Simulation summary

a free-standing (001) film of 6 cation layers cut from polar orthorhombic (Pca21) HfO2 (polar axis c, 1×2 cell, with 2 × (OH⁻ added on the positive face and H⁺ added on the negative face), doped with 2 Al for Hf and 1 O vacancy per 52 Å² cell, dopants in the middle layers) was studied in one-shot HSE06 on r2SCAN+rVV10 orbitals and geometries (remark: not checked against measurements; the doped film is only metastable), where its solution energy (taking up corundum and giving off monoclinic HfO2) equals 0.844 eV per Al.